DFT results

formula & symmetry & system & theory & remark & substitution energy E$_{sub}$ [eV] \\
\hline
Zr$_2$Ir$_6$B & P4/mmm, No. 123 & Sc at the Zr position, 1-in-8 replacement & r2SCAN+SOC & doubtful: it includes the strain energy of another functional's geometry & 0.1 \\
Ti$_5$Ta$_3$N$_4$ & P4mm, No. 99 & Nb at the Ti position (site 1 of 5), 1-in-20 replacement & PET-OMAD-S (machine-learned potential) & doubtful: the cell isn't fully relaxed & 0.3 \\
HfTaS2Se2 & P3m1 & Cl(S) (next to 3 Hf), substituted fraction x = 1/8 & optB88-vdW & doubtful: it includes the strain energy of another functional's geometry & 0.0 \\
ThSiSe & I4/mmm & Ni substituting for Si, 1 in 10 & PBEsol & doubtful & 0.9 \\
BaCu$_2$In & R$\bar{3}$m, No. 166 & Cd at the In position, 1-in-8 replacement & PBEsol & - & 0.4 \\
La$_3$Fe$_2$Sn$_7$ & P2/m, No. 10 & Ba at the La position (next to 4 Fe and 10 Sn), 1-in-6 replacement & PET-OMat-S (machine-learned potential) & - & 0.7 \\
MgZn7O8 & C2/m & Al substituting for Zn (site 1 of 4), 1 in 21 & r2SCAN+rVV10 & doubtful & -2.0 \\
Zn3Al2Sn3N8 & P-4 & Sc substituting for Al (site 2 of 2), 1 in 4 & MACE-MPA-0 (machine-learned potential) & - & -0.3 \\
SnSi$_3$C$_2$Ge$_2$ & Pm, No. 6 & Bi at the Sn position (site 1 of 2), 1-in-4 replacement & r2SCAN & - & 1.7 \\
MgCo6P4 & P-6m2 & Cl substituting for P (9-fold site), 1 in 12 & PBEsol & - & 4.8 \\
V5S8 & C2/m & Zr substituting for V (site 1 of 3), 1 in 10 & r2SCAN & - & -2.1 \\
YPdAl$_5$ & P4/mmm, No. 123 & Zn at the Pd position, 1-in-4 replacement & HSE06 & - & 3.1 \\
Mg$_2$Cd$_2$Se$_3$Te & C2, No. 5 & Sb at the Se position (site 2 of 2), 1-in-12 replacement & PBEsol+D3(BJ) & doubtful: it includes the strain energy of another functional's geometry & 2.8 \\
TiPt$_4$Se$_{10}$ & P$\bar{3}$m1, No. 164 & Bi at the Pt position (site 1 of 2), 1-in-12 replacement & PET-OMAD-S (machine-learned potential) & doubtful: it includes the strain energy of another functional's geometry & 1.1 \\
MgCN$_2$ & R$\bar{3}$m, No. 166 & Sn at the Mg position, 1-in-8 replacement & PBEsol & - & 4.1 \\
chalcopyrite ZnGeAs2 & I-42d & Pt substituting for Ge, 1 in 8 & PBEsol & - & 0.8 \\
La$_2$ScIr$_4$Sb$_3$ & C222, No. 21 & Pd at the Ir position (site 1 of 3), 1-in-12 replacement & r2SCAN+rVV10 & doubtful: it includes the strain energy of another functional's geometry & -0.4 \\
Mg$_2$LaPt$_2$ & P2/m, No. 10 & Sn at the Mg position, 1-in-12 replacement & r2SCAN+SOC & doubtful: it includes the strain energy of another functional's geometry & -0.1 \\
Na$_2$In$_2$SiS$_6$ & Cc, No. 9 & I at the S position (site 1 of 6), 1-in-24 replacement & r2SCAN+rVV10 & - & 1.5 \\
Ge$_2$SiN$_4$ & R3m, No. 160 & Ga at the Si position (4-fold site), 1-in-4 replacement & LDA & doubtful: it includes the strain energy of another functional's geometry & 2.8 \\
rhombohedral Al$_4$C$_3$ & - & As at the C position (5-fold site), 1-in-27 replacement & HSE06 & - & 3.1 \\
Ir$_2$RhGa$_4$ & I4/mmm, No. 139 & Ru at the Rh position, 1-in-4 replacement & r2SCAN & - & 0.5 \\
Sr3Pt4Ga7 & P-1 & Zn substituting for Pt (5-fold site), 1 in 8 & r2SCAN & - & 1.7 \\
Mg3MoO6 & R3 & Sb substituting for Mg (site 1 of 3), 1 in 21 & HSE06 & doubtful: it includes the strain energy of another functional's geometry & 3.7 \\
Ge$_5$Si$_{11}$ & Cm, No. 8 & P at the Si position (site 11 of 11), 1-in-22 replacement & HSE06 & - & 0.5 \\
YAl6 & P4/nbm & Sr substituting for Y, 1 in 4 & HSE06 & - & 1.1 \\
Zr$_2$PS$_2$ & R$\bar{3}$m, No. 166 & N at the S position, 1-in-14 replacement & BEEF-vdW & doubtful: it includes the strain energy of another functional's geometry & 0.8 \\
Zn8S3Se2Te3 & Pm & Sb substituting for Se (site 2 of 2), 1 in 4 & SevenNet-0 (machine-learned potential) & - & 1.5 \\
MgP4 & P-1 & Pb substituting for P (4-fold site), 1 in 24 & r2SCAN+rVV10 & doubtful: it includes the strain energy of another functional's geometry & 2.1 \\
La$_3$TiAlS$_7$ & P6$_3$, No. 173 & Br at the S position (site 3 of 3), 1-in-14 replacement & HSE06 & doubtful: the cells may be in different spin or electronic states, so their differences needn't come from the stated change & 0.7 \\
YCo$_4$Al & P$\bar{6}$m2, No. 187 & Ni at the Co position (6-fold site), 1-in-24 replacement & MACE-MPA-0 (machine-learned potential) & - & -0.2 \\
Hf$_5$N$_4$ & R$\bar{3}$m, No. 166 & Ta at the Hf position (site 1 of 3), 1-in-20 replacement & r2SCAN & - & 1.8 \\